First-principles data

At the AM05 level, the (100) surface of NiPdSi2 (Pmn21) (10.2 Å film) shows a density of states within about 0.2 eV of the Fermi level of 0.364 states/eV per atom.